Relaxed structures from a DFT study of Cr on Ti's site in TiO2 (I41/amd)

They can include metastable forms and reference structures, such as a clean host or a free molecule. Learned potentials proposed many of the starting structures, and made any amorphous part.

A periodic cell (CrO108Ti53, charge -1, net moment 3 μB), relaxed in HSE06:
162
Lattice="-3.7775 7.5551 9.5809 -7.5551 3.7775 -9.5809 -13.2214 -1.8888 4.7904" pbc="T T T"
O -15.116 2.835 -6.404
O -11.342 2.834 -6.404
O -7.555 2.833 -6.4
Ti -13.214 2.834 -5.996
Ti -9.425 2.833 -6.02
Ti -5.688 2.833 -6.023
O -13.226 4.723 -5.568
O -9.449 4.724 -5.574
O -16.986 2.841 -4.013
O -13.221 2.834 -4.01
O -9.44 2.834 -4.017
O -5.671 2.833 -4.016
O -9.447 6.61 -4.012
Ti -16.996 4.722 -3.593
Ti -13.216 4.716 -3.593
Ti -9.447 4.708 -3.602
O -15.107 4.728 -3.173
O -11.332 4.721 -3.178
O -7.555 4.723 -3.178
O -16.989 0.942 -1.612
O -13.214 0.939 -1.614
O -9.44 0.94 -1.619
O -5.666 0.946 -1.62
O -1.89 0.95 -1.611
O -20.777 4.72 -1.613
O -16.995 4.718 -1.615
O -13.218 4.715 -1.617
O -9.442 4.714 -1.62
O -5.666 4.719 -1.621
O -13.222 8.492 -1.611
O -9.443 8.492 -1.611
Ti -15.119 0.942 -1.205
Ti -11.334 0.946 -1.198
Ti -7.559 0.943 -1.204
Ti -3.78 0.946 -1.199
Ti -18.888 4.722 -1.2
Ti -15.108 4.72 -1.198
Ti -11.33 4.731 -1.19
Ti -7.557 4.722 -1.203
Ti -11.333 8.522 -1.163
O -18.881 2.834 -0.784
O -15.103 2.83 -0.779
O -11.327 2.825 -0.781
O -7.553 2.831 -0.781
O -3.776 2.837 -0.78
O -18.884 6.611 -0.779
O -15.106 6.606 -0.78
O -11.33 6.6 -0.783
O -7.555 6.606 -0.781
O -11.333 10.388 -0.786
O -15.11 0.943 0.783
O -11.335 0.941 0.779
O -7.559 0.944 0.777
O -3.792 0.952 0.775
O -18.891 4.721 0.777
O -15.116 4.719 0.777
O -11.332 4.71 0.773
O -7.552 4.719 0.775
O -15.125 8.493 0.775
O -11.333 8.461 0.789
Ti -18.886 2.821 1.189
Ti -15.104 2.828 1.197
Ti -11.334 2.842 1.193
Ti -7.554 2.83 1.196
Ti -3.777 2.832 1.198
Ti -22.674 6.606 1.203
Ti -18.891 6.605 1.197
Ti -15.11 6.608 1.197
Ti -11.333 6.637 1.198
Ti -7.552 6.607 1.198
Ti -15.082 10.388 1.197
Cr -11.333 10.388 1.198
O -17 2.832 1.614
O -13.222 2.833 1.614
O -9.443 2.832 1.617
O -5.669 2.837 1.618
O -20.779 6.609 1.618
O -17.003 6.607 1.617
O -13.229 6.598 1.618
O -9.436 6.598 1.62
O -13.26 10.389 1.605
O -11.334 -0.938 3.181
O -15.112 2.838 3.173
O -11.333 2.84 3.174
O -7.556 2.835 3.174
O -3.782 2.832 3.176
O -18.89 6.609 3.174
O -15.115 6.613 3.174
O -11.332 6.615 3.176
O -7.55 6.61 3.176
Ti -13.221 -0.963 3.625
Ti -9.444 -0.942 3.593
Ti -17.002 2.836 3.59
Ti -13.222 2.826 3.601
Ti -9.448 2.836 3.592
Ti -5.669 2.836 3.596
Ti -1.89 2.836 3.595
Ti -20.78 6.612 3.595
Ti -17.002 6.615 3.593
Ti -13.223 6.611 3.593
Ti -9.445 6.614 3.591
Ti -5.666 6.613 3.599
O -9.446 0.95 4.011
O -13.222 0.954 4.009
O -17.001 4.723 4.011
O -13.223 4.728 4.009
O -9.442 4.724 4.012
O -5.663 4.722 4.016
O -20.78 8.499 4.01
O -17.005 8.499 4.012
O -13.228 8.501 4.005
O -9.436 8.499 4.006
O -13.222 -0.906 5.581
O -17.003 2.836 5.567
O -13.221 2.847 5.565
O -9.44 2.838 5.569
O -5.665 2.834 5.571
O -20.764 6.603 5.565
O -16.998 6.61 5.569
O -13.222 6.615 5.565
O -9.442 6.613 5.568
O -5.667 6.61 5.573
Ti -13.222 0.916 5.989
Ti -16.996 4.721 5.99
Ti -13.22 4.713 5.983
Ti -9.439 4.725 5.989
Ti -5.655 4.72 5.997
Ti -20.803 8.499 5.988
Ti -17.007 8.501 5.993
Ti -13.225 8.502 5.98
Ti -9.439 8.508 5.983
O -15.118 0.959 6.411
O -11.326 0.96 6.411
O -18.884 4.719 6.411
O -15.11 4.726 6.409
O -11.331 4.728 6.407
O -7.554 4.725 6.409
O -3.778 4.726 6.412
O -22.627 8.5 6.397
O -18.876 8.5 6.413
O -15.107 8.502 6.406
O -11.331 8.501 6.404
O -7.554 8.503 6.407
O -16.997 4.72 7.966
O -13.22 4.718 7.965
O -9.444 4.719 7.964
Ti -15.109 4.726 8.39
Ti -11.335 4.724 8.383
Ti -7.555 4.722 8.385
O -15.112 2.833 8.806
O -18.879 6.609 8.806
O -15.106 6.607 8.805
O -11.329 6.61 8.801
O -7.553 6.611 8.798
O -15.111 4.72 10.363
O -11.339 4.721 10.359
Ti -18.874 6.613 10.788
Ti -15.113 6.615 10.787
Ti -11.324 6.609 10.784
O -17 6.607 11.203
O -13.226 6.611 11.201
O -9.457 6.611 11.202

A periodic cell (CrO108Ti53, charge +1, net moment 1 μB), relaxed in HSE06:
162
Lattice="-3.7775 7.5551 9.5809 -7.5551 3.7775 -9.5809 -13.2214 -1.8888 4.7904" pbc="T T T"
O -15.116 2.835 -6.411
O -11.333 2.857 -6.407
O -7.556 2.858 -6.406
Ti -13.218 2.838 -5.99
Ti -5.663 2.836 -5.985
Ti -9.445 2.925 -5.984
O -13.229 4.72 -5.565
O -9.443 4.809 -5.593
O -9.444 6.675 -4.05
O -17.004 2.833 -4.012
O -13.223 2.839 -4.01
O -5.671 2.836 -4.007
O -9.442 2.893 -4.043
Ti -16.966 4.717 -3.587
Ti -13.206 4.71 -3.585
Ti -9.437 4.797 -3.632
O -15.115 4.722 -3.169
O -11.331 4.756 -3.177
O -7.557 4.752 -3.177
O -16.995 0.941 -1.613
O -5.673 0.942 -1.618
O -1.886 0.943 -1.623
O -13.214 0.955 -1.621
O -9.445 0.966 -1.623
O -20.797 4.675 -1.616
O -17.005 4.72 -1.61
O -13.22 4.719 -1.617
O -5.667 4.711 -1.614
O -9.445 4.757 -1.627
O -13.237 8.499 -1.603
O -9.444 8.483 -1.619
Ti -15.103 0.947 -1.2
Ti -3.79 0.939 -1.207
Ti -11.323 1.033 -1.22
Ti -7.57 0.952 -1.202
Ti -18.889 4.715 -1.167
Ti -15.11 4.723 -1.186
Ti -7.566 4.727 -1.201
Ti -11.322 4.762 -1.203
Ti -11.397 8.516 -1.184
O -18.876 2.83 -0.772
O -15.111 2.832 -0.775
O -11.326 2.848 -0.774
O -7.567 2.839 -0.776
O -3.779 2.825 -0.776
O -18.906 6.606 -0.773
O -15.115 6.609 -0.771
O -11.343 6.616 -0.77
O -7.542 6.612 -0.772
O -11.331 10.385 -0.78
O -15.104 0.939 0.778
O -11.333 0.931 0.776
O -7.56 0.946 0.777
O -3.784 0.942 0.774
O -18.877 4.722 0.782
O -15.106 4.719 0.783
O -11.329 4.724 0.787
O -7.562 4.721 0.783
O -15.115 8.501 0.784
O -11.344 8.503 0.786
Ti -18.889 2.825 1.207
Ti -15.116 2.826 1.198
Ti -11.348 2.844 1.222
Ti -7.588 2.835 1.199
Ti -3.854 2.808 1.195
Ti -18.872 6.619 1.195
Ti -15.103 6.607 1.2
Ti -11.334 6.608 1.215
Ti -7.554 6.604 1.203
Ti -15.103 10.382 1.201
Ti -11.333 10.382 1.211
Ti -22.661 6.576 1.326
O -16.995 2.829 1.622
O -13.22 2.831 1.619
O -9.444 2.829 1.621
O -5.666 2.834 1.623
O -20.758 6.618 1.63
O -16.993 6.61 1.625
O -13.221 6.617 1.623
O -9.442 6.618 1.623
O -13.222 10.41 1.611
O -11.333 -0.953 3.15
O -15.108 2.826 3.178
O -11.333 2.832 3.176
O -7.551 2.834 3.18
O -3.757 2.788 3.175
O -18.874 6.614 3.189
O -15.104 6.611 3.185
O -11.331 6.615 3.18
O -7.55 6.604 3.18
Cr -1.889 2.949 3.457
Ti -13.24 -0.946 3.585
Ti -9.433 -0.949 3.595
Ti -17 2.826 3.595
Ti -13.234 2.838 3.603
Ti -9.44 2.829 3.608
Ti -5.667 2.826 3.621
Ti -20.715 6.611 3.611
Ti -16.972 6.615 3.607
Ti -13.215 6.648 3.607
Ti -9.438 6.615 3.598
Ti -5.661 6.61 3.589
O -13.213 0.936 4.011
O -9.443 0.94 4.014
O -17 4.713 4.016
O -13.214 4.722 4.019
O -9.444 4.722 4.017
O -5.648 4.717 4.016
O -20.778 8.497 4.015
O -16.991 8.504 4.011
O -13.22 8.527 4.007
O -9.443 8.502 4.014
O -13.217 -0.948 5.561
O -16.976 2.818 5.578
O -13.248 2.821 5.576
O -9.45 2.829 5.572
O -5.68 2.833 5.571
O -20.765 6.611 5.576
O -16.996 6.614 5.573
O -13.217 6.633 5.569
O -9.453 6.613 5.574
O -5.684 6.608 5.567
Ti -13.144 0.922 5.985
Ti -16.995 4.702 5.979
Ti -13.224 4.718 5.967
Ti -9.452 4.725 5.985
Ti -5.679 4.727 5.985
Ti -20.778 8.498 5.997
Ti -17.002 8.496 5.985
Ti -13.217 8.529 5.954
Ti -9.45 8.501 5.988
O -11.336 0.945 6.415
O -18.882 4.716 6.411
O -11.343 4.723 6.408
O -7.566 4.722 6.414
O -3.796 4.732 6.42
O -15.108 4.76 6.38
O -22.664 8.495 6.412
O -18.886 8.506 6.407
O -15.104 8.538 6.399
O -11.339 8.524 6.401
O -7.557 8.502 6.404
O -15.11 0.904 6.481
O -16.983 4.69 7.965
O -13.237 4.692 7.965
O -9.457 4.716 7.969
Ti -11.352 4.724 8.383
Ti -7.59 4.724 8.39
Ti -15.111 4.888 8.355
O -15.109 2.646 8.557
O -18.869 6.606 8.796
O -15.106 6.636 8.766
O -11.353 6.611 8.796
O -7.562 6.609 8.801
O -15.11 4.638 10.252
O -11.32 4.722 10.357
Ti -18.891 6.607 10.77
Ti -15.105 6.625 10.797
Ti -11.325 6.613 10.772
O -16.994 6.578 11.183
O -13.228 6.581 11.185
O -9.447 6.613 11.198

A periodic cell (CrO108Ti53, charge +2, net moment 2 μB), relaxed in HSE06:
162
Lattice="-3.7775 7.5551 9.5809 -7.5551 3.7775 -9.5809 -13.2214 -1.8888 4.7904" pbc="T T T"
O -7.552 2.777 -6.456
O -15.093 2.836 -6.416
O -11.312 2.835 -6.428
Ti -13.245 2.838 -5.989
Ti -9.512 2.854 -5.975
Ti -5.596 2.852 -5.966
O -13.205 4.723 -5.569
O -9.414 4.724 -5.561
O -16.991 2.832 -4.017
O -13.223 2.836 -4.018
O -9.456 2.841 -4.012
O -5.661 2.838 -4.016
O -9.454 6.613 -4.004
O -20.774 2.72 -3.815
Ti -16.997 4.715 -3.589
Ti -13.232 4.727 -3.595
Ti -9.423 4.737 -3.576
O -15.107 4.719 -3.172
O -11.333 4.725 -3.152
O -7.557 4.722 -3.166
O -17.013 0.942 -1.636
O -13.228 0.943 -1.624
O -9.447 0.947 -1.621
O -5.673 0.947 -1.625
O -1.894 0.919 -1.607
O -17.002 4.72 -1.619
O -13.218 4.745 -1.606
O -5.664 4.719 -1.613
O -20.775 4.776 -1.588
O -9.448 4.751 -1.603
O -13.233 8.506 -1.621
O -9.428 8.506 -1.62
Ti -11.335 8.543 -1.312
Ti -15.08 0.944 -1.2
Ti -11.324 0.937 -1.221
Ti -7.552 0.951 -1.193
Ti -3.788 0.956 -1.2
Ti -18.892 4.72 -1.185
Ti -15.118 4.722 -1.192
Ti -11.341 4.709 -1.221
Ti -7.551 4.724 -1.183
O -18.912 2.832 -0.776
O -15.115 2.828 -0.778
O -11.334 2.839 -0.778
O -7.561 2.837 -0.776
O -3.78 2.83 -0.781
O -18.871 6.612 -0.779
O -15.122 6.61 -0.776
O -7.538 6.615 -0.774
O -11.333 6.685 -0.683
O -11.331 10.361 -0.694
O -15.097 0.937 0.774
O -11.34 0.928 0.777
O -7.547 0.946 0.775
O -3.786 0.946 0.772
O -18.874 4.72 0.782
O -15.092 4.718 0.783
O -11.335 4.685 0.808
O -7.566 4.724 0.786
O -15.069 8.506 0.778
O -11.332 8.613 1.007
Ti -11.324 2.743 1.216
Ti -18.883 2.839 1.214
Ti -15.112 2.824 1.197
Ti -7.554 2.831 1.202
Ti -3.781 2.83 1.197
Ti -11.323 6.432 1.221
Ti -22.604 6.605 1.191
Ti -18.854 6.614 1.194
Ti -15.096 6.605 1.196
Ti -7.558 6.61 1.201
Ti -15.111 10.395 1.162
Cr -11.324 10.183 1.357
O -16.992 2.833 1.618
O -13.219 2.812 1.633
O -9.447 2.82 1.622
O -5.663 2.836 1.615
O -20.764 6.605 1.607
O -16.985 6.62 1.609
O -13.205 6.624 1.617
O -9.455 6.622 1.616
O -13.159 10.467 1.604
O -11.321 -0.973 3.184
O -15.102 2.799 3.182
O -11.337 2.784 3.183
O -7.551 2.827 3.176
O -3.77 2.839 3.168
O -18.876 6.609 3.168
O -15.101 6.603 3.17
O -11.332 6.573 3.197
O -7.558 6.608 3.171
Ti -13.228 -1.003 3.525
Ti -9.443 -0.932 3.592
Ti -16.993 2.831 3.597
Ti -13.224 2.827 3.584
Ti -9.435 2.833 3.599
Ti -5.661 2.834 3.588
Ti -1.888 2.832 3.594
Ti -20.764 6.605 3.598
Ti -16.991 6.606 3.593
Ti -13.218 6.619 3.587
Ti -9.443 6.619 3.602
Ti -5.667 6.61 3.586
O -9.429 0.938 4.012
O -16.989 4.717 4.009
O -13.224 4.699 4.011
O -9.443 4.713 4.014
O -5.67 4.722 4.01
O -20.748 8.5 4.009
O -16.983 8.504 4.006
O -13.212 8.506 4.006
O -9.452 8.504 4.006
O -13.221 0.858 4.09
O -16.983 2.828 5.572
O -13.222 2.838 5.589
O -9.466 2.823 5.576
O -5.66 2.835 5.569
O -20.812 6.62 5.571
O -17.001 6.612 5.562
O -13.227 6.615 5.565
O -9.444 6.613 5.569
O -5.678 6.61 5.565
Ti -13.217 1.057 6.02
Ti -17.005 4.721 5.983
Ti -9.468 4.714 5.982
Ti -5.723 4.721 5.975
Ti -13.226 4.771 5.991
Ti -20.759 8.506 5.957
Ti -16.998 8.5 5.968
Ti -13.214 8.518 5.982
Ti -9.461 8.493 5.982
O -15.094 0.884 6.405
O -11.346 0.882 6.404
O -18.891 4.729 6.4
O -15.111 4.729 6.406
O -11.338 4.729 6.401
O -7.564 4.713 6.396
O -3.776 4.748 6.424
O -18.897 8.498 6.394
O -15.113 8.5 6.405
O -11.338 8.509 6.398
O -7.557 8.509 6.4
O -22.725 8.576 6.391
O -17.002 4.721 7.96
O -13.222 4.724 7.96
O -9.447 4.723 7.96
Ti -15.117 4.717 8.368
Ti -11.334 4.718 8.384
Ti -7.566 4.715 8.387
O -15.114 2.835 8.805
O -18.895 6.611 8.802
O -15.111 6.609 8.803
O -11.331 6.614 8.8
O -7.57 6.611 8.798
O -15.096 4.72 10.361
O -11.329 4.724 10.357
Ti -18.924 6.603 10.77
Ti -15.07 6.573 10.774
Ti -11.313 6.61 10.761
O -16.996 6.577 11.227
O -13.214 6.617 11.192
O -9.425 6.609 11.183

A periodic cell (CrO108Ti53, charge +3, net moment 1 μB), relaxed in HSE06:
162
Lattice="-3.7775 7.5551 9.5809 -7.5551 3.7775 -9.5809 -13.2214 -1.8888 4.7904" pbc="T T T"
O -7.514 2.848 -6.518
O -15.086 2.841 -6.409
O -11.276 2.842 -6.445
Ti -13.224 2.837 -6.005
Ti -9.448 2.861 -6.015
Ti -5.653 2.857 -5.884
O -13.191 4.718 -5.575
O -9.403 4.732 -5.57
O -17.025 2.814 -4.005
O -13.211 2.833 -4.022
O -9.426 2.842 -4.028
O -5.657 2.839 -4.031
O -9.451 6.61 -4.003
Ti -17.001 4.699 -3.592
Ti -13.233 4.716 -3.6
Ti -9.419 4.729 -3.584
O -15.114 4.7 -3.179
O -11.33 4.709 -3.161
O -7.553 4.723 -3.165
O -17.077 0.945 -1.706
O -13.232 0.934 -1.619
O -9.44 0.943 -1.622
O -5.668 0.94 -1.622
O -1.889 0.911 -1.595
O -17.005 4.732 -1.619
O -13.22 4.734 -1.614
O -9.448 4.738 -1.608
O -5.666 4.732 -1.611
O -20.778 4.815 -1.591
O -13.232 8.529 -1.613
O -9.454 8.563 -1.6
Ti -11.36 8.43 -1.33
Ti -11.317 0.917 -1.205
Ti -7.553 0.946 -1.181
Ti -15.075 0.951 -1.174
Ti -3.793 0.951 -1.186
Ti -18.879 4.738 -1.186
Ti -15.115 4.73 -1.201
Ti -11.338 4.656 -1.238
Ti -7.555 4.721 -1.183
O -15.135 2.825 -0.79
O -11.335 2.823 -0.788
O -7.556 2.836 -0.772
O -3.782 2.832 -0.777
O -18.915 2.851 -0.775
O -18.87 6.622 -0.77
O -15.113 6.61 -0.782
O -7.558 6.618 -0.774
O -11.335 6.669 -0.696
O -11.403 10.354 -0.56
O -15.11 0.942 0.761
O -11.332 0.924 0.78
O -7.549 0.944 0.781
O -3.769 0.943 0.777
O -18.878 4.731 0.79
O -15.101 4.717 0.774
O -11.329 4.664 0.796
O -7.562 4.724 0.787
O -15.072 8.503 0.776
O -11.347 8.555 1.058
Ti -11.325 2.735 1.23
Ti -15.122 2.837 1.196
Ti -7.555 2.835 1.203
Ti -3.785 2.835 1.197
Ti -18.883 2.886 1.221
Ti -22.607 6.605 1.193
Ti -18.854 6.637 1.205
Ti -15.096 6.606 1.191
Ti -7.558 6.608 1.197
Cr -11.249 10.145 1.194
Ti -15.082 10.389 1.173
Ti -11.325 6.394 1.25
O -16.999 2.834 1.617
O -13.225 2.824 1.624
O -9.444 2.816 1.625
O -5.663 2.831 1.618
O -20.778 6.6 1.618
O -16.988 6.621 1.608
O -13.207 6.608 1.61
O -9.455 6.611 1.616
O -13.117 10.43 1.586
O -11.349 -1.019 3.211
O -15.11 2.817 3.174
O -11.338 2.799 3.178
O -7.552 2.818 3.18
O -3.771 2.847 3.174
O -11.331 6.542 3.188
O -18.878 6.612 3.173
O -15.099 6.617 3.166
O -7.562 6.606 3.173
Ti -13.247 -0.847 3.533
Ti -9.449 -0.949 3.593
Ti -16.997 2.831 3.602
Ti -9.432 2.825 3.599
Ti -5.666 2.824 3.59
Ti -1.906 2.831 3.604
Ti -13.232 2.889 3.572
Ti -20.778 6.611 3.599
Ti -16.996 6.605 3.592
Ti -13.229 6.642 3.584
Ti -9.434 6.609 3.598
Ti -5.667 6.609 3.582
O -9.444 0.927 4.017
O -16.988 4.722 4.01
O -13.232 4.722 4.006
O -9.44 4.706 4.02
O -5.681 4.722 4.014
O -20.713 8.498 3.997
O -16.959 8.507 4.003
O -13.166 8.517 3.992
O -9.478 8.494 4.007
O -13.226 0.914 4.051
O -16.988 2.833 5.573
O -9.469 2.816 5.58
O -5.677 2.826 5.569
O -13.225 2.864 5.579
O -20.818 6.623 5.574
O -16.993 6.617 5.56
O -13.23 6.629 5.559
O -9.434 6.606 5.574
O -5.651 6.61 5.572
O -13.233 -0.964 5.736
Ti -17.006 4.728 5.98
Ti -9.474 4.689 5.984
Ti -5.738 4.71 5.964
Ti -13.229 4.785 6.002
Ti -9.446 8.449 5.989
Ti -20.616 8.494 5.958
Ti -16.924 8.505 5.957
Ti -13.179 8.532 5.978
Ti -13.227 1.091 6.065
O -22.855 8.521 6.213
O -15.099 0.9 6.406
O -11.352 0.888 6.406
O -18.893 4.735 6.401
O -15.115 4.735 6.413
O -11.34 4.738 6.407
O -7.565 4.708 6.398
O -3.787 4.673 6.423
O -18.867 8.497 6.378
O -15.098 8.505 6.407
O -11.327 8.506 6.403
O -7.553 8.507 6.404
O -17.008 4.726 7.962
O -13.226 4.731 7.963
O -9.448 4.721 7.964
Ti -15.126 4.713 8.37
Ti -11.339 4.728 8.389
Ti -7.58 4.724 8.392
O -15.119 2.842 8.816
O -18.922 6.612 8.802
O -15.109 6.602 8.815
O -11.328 6.614 8.81
O -7.567 6.611 8.798
O -15.132 4.719 10.375
O -11.34 4.73 10.37
Ti -18.924 6.588 10.766
Ti -15.083 6.561 10.789
Ti -11.307 6.617 10.781
O -17.005 6.64 11.228
O -13.227 6.617 11.211
O -9.417 6.606 11.185

A periodic cell (CrO108Ti53, charge +2, net moment 2 μB), relaxed in HSE06:
162
Lattice="-3.7775 7.5551 9.5809 -7.5551 3.7775 -9.5809 -13.2214 -1.8888 4.7904" pbc="T T T"
O -7.55 2.776 -6.458
O -15.092 2.836 -6.419
O -11.311 2.836 -6.43
Ti -13.244 2.838 -5.992
Ti -9.511 2.854 -5.978
Ti -5.595 2.853 -5.968
O -13.203 4.723 -5.572
O -9.412 4.724 -5.564
O -16.99 2.833 -4.019
O -13.222 2.837 -4.021
O -9.455 2.841 -4.014
O -5.66 2.838 -4.019
O -9.453 6.613 -4.007
O -20.773 2.72 -3.818
Ti -16.996 4.716 -3.591
Ti -13.23 4.728 -3.598
Ti -9.422 4.737 -3.578
O -15.106 4.72 -3.174
O -11.331 4.726 -3.155
O -7.555 4.723 -3.168
O -17.011 0.942 -1.639
O -13.227 0.943 -1.627
O -9.445 0.947 -1.624
O -5.671 0.947 -1.628
O -1.892 0.92 -1.609
O -17 4.721 -1.622
O -13.217 4.745 -1.609
O -5.662 4.72 -1.615
O -20.773 4.776 -1.59
O -9.446 4.751 -1.606
O -13.232 8.506 -1.623
O -9.427 8.506 -1.622
Ti -11.334 8.544 -1.314
Ti -15.078 0.944 -1.202
Ti -11.322 0.937 -1.223
Ti -7.551 0.952 -1.195
Ti -3.786 0.957 -1.202
Ti -18.891 4.721 -1.187
Ti -15.116 4.722 -1.195
Ti -11.34 4.71 -1.224
Ti -7.55 4.724 -1.185
O -18.91 2.832 -0.778
O -15.114 2.829 -0.781
O -11.333 2.84 -0.78
O -7.559 2.838 -0.779
O -3.779 2.831 -0.784
O -18.869 6.612 -0.782
O -15.121 6.61 -0.778
O -7.536 6.615 -0.776
O -11.331 6.685 -0.686
O -11.33 10.362 -0.698
O -15.096 0.938 0.771
O -11.338 0.928 0.775
O -7.546 0.947 0.773
O -3.784 0.946 0.769
O -18.873 4.72 0.78
O -15.09 4.718 0.78
O -11.334 4.686 0.806
O -7.565 4.724 0.783
O -15.068 8.507 0.775
O -11.33 8.613 1.003
Ti -11.322 2.744 1.213
Ti -18.881 2.839 1.211
Ti -15.111 2.824 1.194
Ti -7.552 2.832 1.2
Ti -3.779 2.83 1.195
Ti -11.322 6.433 1.219
Ti -22.603 6.606 1.189
Ti -18.853 6.615 1.192
Ti -15.095 6.605 1.193
Ti -7.557 6.611 1.199
Ti -15.111 10.395 1.159
Cr -11.323 10.183 1.354
O -16.991 2.833 1.616
O -13.218 2.812 1.631
O -9.445 2.82 1.62
O -5.662 2.836 1.613
O -20.763 6.605 1.605
O -16.984 6.62 1.606
O -13.204 6.624 1.615
O -9.454 6.623 1.614
O -13.158 10.467 1.602
O -11.32 -0.973 3.182
O -15.101 2.799 3.179
O -11.336 2.784 3.181
O -7.55 2.828 3.173
O -3.768 2.839 3.166
O -18.874 6.61 3.166
O -15.1 6.604 3.167
O -11.33 6.574 3.195
O -7.557 6.608 3.168
Ti -13.226 -1.003 3.523
Ti -9.442 -0.932 3.59
Ti -16.992 2.832 3.595
Ti -13.223 2.827 3.582
Ti -9.434 2.834 3.597
Ti -5.659 2.835 3.586
Ti -1.887 2.832 3.592
Ti -20.762 6.605 3.595
Ti -16.989 6.606 3.591
Ti -13.216 6.619 3.584
Ti -9.441 6.619 3.599
Ti -5.666 6.61 3.584
O -9.427 0.938 4.01
O -16.987 4.718 4.007
O -13.223 4.699 4.009
O -9.442 4.713 4.011
O -5.669 4.722 4.008
O -20.747 8.501 4.007
O -16.981 8.504 4.004
O -13.211 8.506 4.004
O -9.45 8.505 4.003
O -13.22 0.859 4.088
O -16.982 2.829 5.57
O -13.221 2.838 5.586
O -9.464 2.824 5.574
O -5.658 2.835 5.567
O -20.812 6.62 5.568
O -16.999 6.612 5.559
O -13.226 6.616 5.563
O -9.443 6.613 5.567
O -5.676 6.611 5.563
Ti -13.215 1.058 6.017
Ti -17.004 4.721 5.981
Ti -9.467 4.715 5.98
Ti -5.721 4.721 5.973
Ti -13.225 4.772 5.988
Ti -20.758 8.506 5.954
Ti -16.997 8.5 5.965
Ti -13.213 8.519 5.979
Ti -9.46 8.493 5.98
O -15.092 0.884 6.402
O -11.344 0.883 6.401
O -18.89 4.729 6.398
O -15.109 4.729 6.403
O -11.337 4.73 6.399
O -7.562 4.713 6.394
O -3.775 4.749 6.421
O -18.896 8.498 6.392
O -15.112 8.501 6.403
O -11.337 8.509 6.396
O -7.556 8.509 6.398
O -22.724 8.577 6.388
O -17.001 4.721 7.958
O -13.22 4.725 7.958
O -9.445 4.724 7.957
Ti -15.115 4.718 8.366
Ti -11.333 4.719 8.382
Ti -7.565 4.715 8.385
O -15.112 2.835 8.802
O -18.894 6.611 8.799
O -15.109 6.609 8.801
O -11.33 6.614 8.798
O -7.568 6.612 8.796
O -15.095 4.72 10.359
O -11.328 4.724 10.355
Ti -18.923 6.603 10.767
Ti -15.069 6.573 10.772
Ti -11.311 6.61 10.758
O -16.995 6.577 11.224
O -13.212 6.617 11.19
O -9.424 6.609 11.18
